Calculated properties

Formula; Space group; Method; Result
HfTeSe4; No. 10; Boltzmann equation in r2SCAN+rVV10; "off-diagonal fraction κOD/κL at room temperature (BTE, r2SCAN) 3.41 %; max-to-min anisotropy ratio of the phonon thermal conductivity at room temperature from r²SCAN BTE calculations 4.39; lowest directional κL at room temperature (r2SCAN, phonon BTE) 1.36 W m⁻¹ K⁻¹; mean relative phonon linewidth at room temperature (BTE, r2SCAN) 3.77 %; isotropic average of the lattice thermal conductivity tensor at room temperature (Boltzmann transport, r2SCAN meta-GGA) 4.39 W m⁻¹ K⁻¹"
Mg4CdS5; I-4m2; Boltzmann equation in r2SCAN; "off-diagonal fraction κOD/κL at room temperature (BTE, r2SCAN) 1.13 %; max-to-min anisotropy ratio of the phonon thermal conductivity at room temperature from r²SCAN BTE calculations 2.53; lowest directional κL at room temperature (r2SCAN, phonon BTE) 5.95 W m⁻¹ K⁻¹; mean relative phonon linewidth at room temperature (BTE, r2SCAN) 0.91 %; average lattice thermal conductivity at room temperature (r2SCAN) 12.0 W m⁻¹ K⁻¹"